Calculated properties

At the DFT (r2SCAN) level, Ni6Sc2B in R-3m, rhombohedral shows a states at the Fermi level of 0.50 per eV per atom.
At the DFT (r2SCAN) level, BaAgAl6 in P4/mmm shows a states at the Fermi level of 0.29 per eV per atom.
According to DFT (r2SCAN), Pt9SrBa2 in R-3m, rhombohedral has a states at the Fermi level of 0.58 per eV per atom.
According to DFT (r2SCAN), Ta4RuRh5 in P-1 has a states at the Fermi level of 0.72 per eV per atom.
At the DFT (r2SCAN) level, GaPt2Mg3Y3 in P-62m, hexagonal shows a states at the Fermi level of 0.73 per eV per atom.
At the DFT (r2SCAN) level, Zn5Au6Ag in Cmmm, orthorhombic shows a states at the Fermi level of 0.23 per eV per atom.
According to DFT (r2SCAN), Ru3V3Si2 in R3m, rhombohedral has a states at the Fermi level of 0.42 per eV per atom.
According to DFT (r2SCAN), AuY4C2 in Cmcm, orthorhombic has a states at the Fermi level of 0.47 per eV per atom.
According to DFT (r2SCAN), Ga9Pd2Ba3 in Immm, orthorhombic has a states at the Fermi level of 0.38 per eV per atom.
According to DFT (r2SCAN), Cr5TiP3 in P2_1/m, monoclinic has a states at the Fermi level of 0.46 per eV per atom.
According to DFT (r2SCAN), Ba4AgAu2 in Pnma has a states at the Fermi level of 0.59 per eV per atom.
At the DFT (r2SCAN) level, In8SrLi4 in I4/mmm, tetragonal shows a states at the Fermi level of 0.31 per eV per atom.
According to DFT (r2SCAN), RhPt3Si4 in Pm has a states at the Fermi level of 0.22 per eV per atom.
According to DFT (r2SCAN), Sn3Mg6Sr2 in P-62m, hexagonal has a states at the Fermi level of 0.28 per eV per atom.
According to DFT (r2SCAN), SrIrIn6 in Pmma has a states at the Fermi level of 0.26 per eV per atom.
At the DFT (r2SCAN) level, Ti4Pd2N in Fd-3m shows a states at the Fermi level of 0.89 per eV per atom.
According to DFT (r2SCAN), dimanganese arsenide (Mn2As) in P4/nmm, tetragonal has a states at the Fermi level of 0.42 per eV per atom.
At the DFT (r2SCAN) level, Ag3La2 in Fdd2, orthorhombic shows a states at the Fermi level of 1.04 per eV per atom.
At the DFT (r2SCAN) level, LaTiIr in P4/nmm shows a states at the Fermi level of 1.26 per eV per atom.
According to DFT (r2SCAN), Zn12Au7Ba2 in P-6, hexagonal has a states at the Fermi level of 0.27 per eV per atom.
At the DFT (r2SCAN) level, Cu3Ni2La in P6/mmm, hexagonal shows a states at the Fermi level of 0.33 per eV per atom.
At the DFT (r2SCAN) level, In6Pd4Sr in I-42m, tetragonal shows a states at the Fermi level of 0.52 per eV per atom.
According to DFT (r2SCAN), Mn2CrB4 in Immm, orthorhombic has a states at the Fermi level of 0.37 per eV per atom.
At the DFT (r2SCAN) level, AlRu4Zr3 in Pmmm, orthorhombic shows a states at the Fermi level of 0.28 per eV per atom.